DFT results

Task: estimate the PBEsol ΔSCF on r2SCAN+rVV10 geometries result for an F atom (bonded to Cl, and to Hf of the surface; F-Cl 1.93 Å, F-surface Hf 2.20 Å) of intact adsorbed ClF3 on clean monoclinic HfO2(-111) surface (θ = 0.76 nm⁻²) (remark: its lab check passed, but had no case like this; at best metastable, as a reacted form is lower; less sure, as electrons probably drifted into a level that the hole pulls down).
Answer: binding energy Eb of the fluorine 1s level with respect to the vacuum level of the surface without adsorbates (calibrated to one measured line) 689.99 eV

Q: What does PBEsol ΔSCF on r2SCAN+rVV10 geometries give for an F atom (bonded to Si of the surface; 2.0 Å below the adsorbate-free surface's top heavy atom) of reacted SF4 (split into F2S (with no bond to the surface) and 2 × F (on Si)) on Si(100)-(2×1), with one Cl on each dimer atom (coverage 0.85 per nm²) (remark: its lab check passed, but had no case like this; other products may be lower)?
A: The binding energy Eb of the fluorine 1s level with respect to the vacuum level of the surface without adsorbates (calibrated to one measured line) is 691.00 eV.